Calculated properties

Task: estimate the DFT-LDA result for a lead-for-bismuth substitution (6-fold site) in pilsenite (Bi₄Te₃) (substituted fraction x = 1/16) (remark: doubtful: it includes the strain energy of another functional's geometry).
Answer: substitution energy E_sub -0.23 eV